DFT-PBEsol predicts that tetragonal MoWO4 (P-42_1m) (remark: doubtful) has a bulk resistivity at room temperature of 46.7 micro-ohm cm.
DFT-PBEsol gives trigonal MgHgS2 (P3m1) a minimum optical phonon frequency ω_min at the Γ point (imaginary modes negative) of 23.37 cm⁻¹.
DFT (r2SCAN) gives MgNbPt2 (P4/mmm) a cell volume per atom of 15.8 Å^3/atom.
MACE-MPA-0 (machine-learned potential) predicts that monoclinic HfZr2N (C2) (under uniaxial strain of +1% in the [100] direction, other dimensions fixed) has a ΔE vs. the undeformed cell of 1.254 meV atom⁻¹ and a uniaxial stress (tension positive) of 2.216 GPa.